Calculated properties

With HSE06 ΔSCF on r²SCAN+rVV10 geometries, we obtain for a surface Hf atom (bonded to 4 O and 2 F, and to F of the adsorbate; 1.5 Å below the adsorbate-free surface's top heavy atom) beside reacted NF3 (split into NO (with O from the slab, with no bond to the surface) and 3 × F (on Hf)) on fluorinated m-HfO2(001) with 7.6 bridging F/nm² (surface coverage 0.95 nm⁻²) (remark: its lab check passed, but had no case like this; one of several forms of this termination; the surface is metastable, as it has a lower form; other products may be lower; less sure for a transition metal in a compound) a Hf 4f7/2 chemical shift referenced to the substrate's own Hf 4f7/2 line of 1.06 eV.